Simulation summary

According to rev-vdW-DF2, HCOOH adsorbed on Ir(211) precovered with 9.1 CO per nm² (1.09 nm² cell) has a nearest surface Ir distance from adsorbate O of 2.25 Å, a longest O-C bond length in the adsorbate of 1.30 Å, an adsorbate C–H bond length of 1.10 Å and an adsorbate O–H bond length of 0.99 Å.